Simulation summary

Crystal	Space group	Method	V/N [Å³/atom]
AlRh3O6	R3	DFT-r2SCAN	10